Computed values

W3TaSi8(001) slab [C2/m, No. 12], 4.0 Å film; r2SCAN; γ_surf 2.42 J/m2
MnSbSe2Br(010) slab [Pnma, No. 62], 7.9 Å film; PBEsol (remark: not the ground state); γ_surf 0.34 J/m2